Simulation summary

| Formula | Case | Method | Remark | Result |
|---|---|---|---|---|
| 4H-SiC | S-Ti pair (S(C)–Ti(Si)), 4H polytype, charge +1, spin 1/2, on the quasi-cubic site of C and the quasi-cubic site of Si, about Cs symmetry, nucleus: C with 3 Si at 1.83 to 1.87 Å and 1 Ti at 1.97 Å, 1.97 Å from the atom with the most spin | r²SCAN on HSE06 geometries | not fully relaxed; in a test radical the isotropic part was over 25% off the all-electron value | A_iso(¹³C) -10.0 MHz; dipolar ¹³C hyperfine coupling constant T (A∥ = a_iso + 2T) 0.50 MHz |
| diamond (C) | substitutional Ti atom (Ti(C)), charge +1, spin 1/2, about C1 symmetry, nucleus: C with 3 C at 1.46 to 1.53 Å and 1 Ti at 1.81 Å, 1.81 Å from the atom with the most spin, the higher in isotropic coupling's size of 2 such | DD-PBE0 on HSE06 geometries | - | A_iso(¹³C) 17.7 MHz; dipolar ¹³C hyperfine coupling constant T (A∥ = a_iso + 2T) 21.9 MHz; spin density integrated over the atom's Voronoi cell 0.168 electrons |